Computed values

With r²SCAN+rVV10, we obtain for La4BiSbAs2 in P2/m an E_form of -1.60 eV atom⁻¹.

With r²SCAN, we obtain for MnPd3Pt2 in Cmmm a nearest-neighbour Mn–Pd distance of 2.73 Å, a nearest-neighbour spacing d(Pd–Pd) of 2.75 Å and a nearest-neighbour Pd–Pt distance of 2.75 Å.

With HSE06, we obtain for B4 Eu4 F2 O11 in C2/c, monoclinic a calculated E_g (direct) of 2.83 eV.

Calculations on Ba1 F6 Sn2 in C2/c, monoclinic with r²SCAN yield an average QTAIM charge of Ba of 1.75 e, an average QTAIM charge of Sn of 1.55 e and an average QTAIM charge of F of -0.81 e.

With r²SCAN+rVV10, we obtain for Pt2SnO6 in C2/m a calculated E_g (direct) of 2.15 eV and a calculated band-gap energy (incl. SOC) of 1.92 eV.

With HSE06, we obtain for C18H42B20 in P-1 a calculated E_g (direct) of 5.72 eV and a calculated band-gap energy (incl. SOC) of 5.72 eV.

With r²SCAN, we obtain for Hf4 O24 P6 Sr1 in R-3, rhombohedral a V/N of 14.5 Å^3/atom.

Calculations on Cu5FeO8 in F-43m with r²SCAN+U yield a Fe magnetic moment of -3.71 μB.

Calculations on VW2Mo in F-43m with r²SCAN yield a spectral reflectance R(λ) at 450 nm of 55 %, a spectral reflectance R(λ) at 550 nm of 55 %, a spectral reflectance R(λ) at 633 nm of 59 % and a spectral reflectance R(λ) at 650 nm of 59 %.

Calculations on NaAg2CrBr6 in R3 with HSE06 yield a calculated E_g (direct) of 2.30 eV.

Calculations on Ag1 Cl9 Mn2 Tl3 in P-3m1, trigonal with HSE06 yield a calculated VBM–CBM gap of 0.00 eV.

With r²SCAN, we obtain for Ag1 Ga3 La1 in I4mm, tetragonal an average QTAIM charge of La of 1.50 e, an average QTAIM charge of Ag of -0.81 e and an average QTAIM charge of Ga of -0.23 e.